Calculated properties

[optB88-vdW] TaSn₂SSe₅ (P3m1), neutral missing selenium atom (site 4 of 5), 36-atom supercell, referenced to the pure elements: defect formation energy = 1.03 eV